Calculated properties

PBEsol gives CaMg2Se3 in Immm a bulk modulus K of 60 GPa.
PET-OMat-S (machine-learned potential) gives Ga2Cu2SeTe3 in C2 ((001) in-plane biaxial strain of -2.4%) a minimum optical phonon frequency ω_min at the Γ point (imaginary modes negative) of 50.00 cm⁻¹.
mBEEF predicts that Ba2CdF6 in P-3m1 has an average volume per atom of 16.5 Å³/atom.
PBEsol gives SmBi2O4Cl in P4/mmm (remark: without LO-TO splitting) a highest optical phonon frequency at Γ of 510 cm⁻¹.